At the r2SCAN+rVV10 level, the reaction Cl* + H* → HCl(g) (recombinative desorption) at an adatom and the nearest rest atom (Si-Cl and Si-H) on otherwise clean Si(111)-(2×2) with adatoms (1.54 nm² cell) shows a ZPE(separated products) − ZPE(initial state) of -0.09 eV.

At the r2SCAN+rVV10 level, the reaction H* + H* → H2(g) (recombinative desorption) at neighbouring atoms of two dimers in one row (Ge-H and Ge-H) on (001)-(2×1) surface of Si, clean away from the reaction site (2.36 nm² cell) (remark: a state with two lone dangling bonds may have a lower, spin-polarized form) shows a ZPE(separated products) − ZPE(initial state) of -0.14 eV.